First-principles data

VPbCa2Cl8 in P2/m
functional: r2SCAN+U+rVV10 shifted to the HSE06 gap
refractive index at 589 nm for light polarized at 38° to a: 1.83
principal index of refraction at λ = 589 nm with vibration direction 38° from c: 1.85
refractive index along the b axis at 589 nm: 1.89

C5H10N2S5 in P-1
functional: r2SCAN+rVV10
energy above the ground-state hull: 148 meV/atom
E_coh: 4.03 eV per atom
theoretical density: 1.66 g/cm3